Computed values

## LiCa2Mn2Si5O14(OH) [P-1]
r²SCAN+U results
C11: 176 GPa
C12: 53.7 GPa
C13: 49.9 GPa
C22: 186 GPa
C23: 74.2 GPa
C33: 213 GPa

## 3c-Fe7Se8
r²SCAN shifted to the HSE06 gap results
static index of refraction (electronic only): 4.14
ion-clamped dielectric constant: 17.1
refractive index at a wavelength of 589 nm: 4.09
long-wavelength birefringence: 0.253
Δn(589 nm): 0.183
lowest photon energy with direct absorption coefficient α_dir ≥ 1 μm⁻¹: 1.23 eV

## Sr2Pt4In3 [Cmce]
r²SCAN results
DOS at the Fermi level: 0.38 per eV per atom

## K2O2Pd [Immm, #71]
HSE results
computed lowest direct bandgap: 3.51 eV
computed SOC-corrected band gap: 3.31 eV

## SrNi2P3 [P21/c]
HSE results
computed lowest direct bandgap: 0.49 eV
computed SOC-corrected band gap: 0.39 eV
computed min. direct gap (incl. SOC): 0.50 eV

## CuF7Ru [Imma, #74]
r²SCAN+U results
energy above hull (E_hull): 0.0 meV/atom
ρ_calc: 3.70 g/cm³

## AuGaMg2Sr [I4mm, #107]
r²SCAN results
distance between the nearest gold and gallium atoms: 2.60 Å
distance between the nearest magnesium and gold atoms: 2.78 Å
distance between the nearest strontium and gallium atoms: 3.40 Å

## At6Cs2NaY [Fm-3m, #225]
r²SCAN+rVV10 results
principal component of the electric field gradient at the cesium site: 0.00 ×10²¹ V/m²
principal component of the electric field gradient at the sodium site: 0.00 ×10²¹ V/m²
principal component of the electric field gradient at the yttrium site: 0.00 ×10²¹ V/m²
principal component of the electric field gradient at the astatine site: 31.4 ×10²¹ V/m²
asymmetry parameter of the electric field gradient at At: 0.00

## As2BaRh2 [C2/c, #15]
r²SCAN results
reflectance (λ = 450 nm): 42 %
reflectance (λ = 550 nm): 46 %
reflectance (λ = 633 nm): 48 %
reflectance (λ = 650 nm): 48 %

## KBiVCl6 [P-31c]
r²SCAN+U+rVV10 results
distance between the nearest vanadium and chlorine atoms: 2.51 Å
distance between the nearest bismuth and chlorine atoms: 2.72 Å
distance between the nearest potassium and chlorine atoms: 3.08 Å

## Li2Pb3S6U [C2/m, #12]
r²SCAN shifted to the HSE06 gap results
computed absorption onset energy minus bandgap: 0.08 eV
lowest photon energy with direct absorption coefficient α_dir ≥ 10 μm⁻¹: 3.61 eV
optical absorption coefficient for vertical transitions at a wavelength of 589 nm: 0.00 per μm
η_max of an ideal 0.5 μm thick solar cell (direct transitions only): 9.3 %

## HfMgPdZn [F-43m, #216]
r²SCAN results
ε″ (interband, 3 eV): 9.5
ε″ (interband, 5 eV): 10